Calculated properties

At the r²SCAN level, the Ga_Si defect near the interface of SiO2 with the polar faces of Al0.25Ga0.75N (interface 2, Al0.25Ga0.75N (000-1) (N face)/amorphous SiO2, d = 5.8 Å into the SiO2, site bonded to 4 O atoms) (remark: one site in one model; one charge is only metastable; includes a wider rearrangement of the stack; involves a charge at which the stack's own anions bond to each other; the same calculation in HSE06 missed its lab check) shows a transition level above valence band of Al0.25Ga0.75N (+1/0) of -0.07 eV.